- tetragonal ScV2Ga4 [I4/mmm], (101) slab, slab thickness = 12.0 Å: HLE17 theoretical band-gap energy 0.0 eV
- monoclinic Li3SbNi2O6 [C2/m], (010) slab, slab thickness = 13.4 Å: mTASK maximum site-projected spin moment 1.708 μB
- spinel Ni2GeO4, Li_Ge, 1 of 4 replaced: PBEsol net magnetic moment of the simulation cell (spin only) 13 μB, maximum site-projected spin moment 1.434 μB
- monoclinic In4AlP2As3 [Cm], neutral Al_P (next to 1 Al and 3 In), 30-atom host supercell: r2SCAN theoretical largest energy gap near the Fermi level 0.273 eV, theoretical highest occupied to lowest unoccupied eigenvalue gap 0.000 eV
- trigonal TiCoGe [P31m], Mg_Co, 1 of 9 replaced: PBEsol unit-cell parameter a 6.250 Å, lattice parameter c 3.580 Å, average of the 12 shortest interatomic distances from the doping site 2.760 Å, relative change in volume per atom 2.459 %
- rhombohedral SnGe7 [R3]: r2SCAN unit-cell parameter a 10.14 Å, lattice parameter c 6.037 Å
- cubic Y6In2O [Fm-3m], neutral V_Y, 36-atom host supercell: r2SCAN average outward breathing displacement of the defect's nearest neighbours 0.113 Å, largest displacement of a host atom 0.165 Å
- Cu2Bi2HfO4Se2 [I4/mmm]: SCAN0 theoretical band-gap energy 2.2 eV
- monoclinic Pd7PtGe4Si4 [Cm], closely spaced dopants: HSE06 (remark: doubtful: it includes the strain energy of another functional's geometry) pair binding energy (negative = bound) -0.068 eV
- 4H-NbSe2, Zr_Nb (site 3 of 3), 1 of 12 replaced: r2SCAN+D3(BJ) substitution energy -0.9 eV
- tetragonal Y4SiAs2Se [I-4m2], (100) slab, slab thickness = 14.3 Å: r2SCAN+D3(BJ) (remark: doubtful: it includes the strain energy of another functional's geometry) surface energy γ 0.9 J/m2
- Fe3Ni5 [R3m], (11-20) surface, 4.9 Å film: r2SCAN average DOS within approximately ±0.2 eV of the Fermi level 0.830 states/eV per atom, spin polarisation near the Fermi level -63.77 %, maximum site-projected spin moment 3.252 μB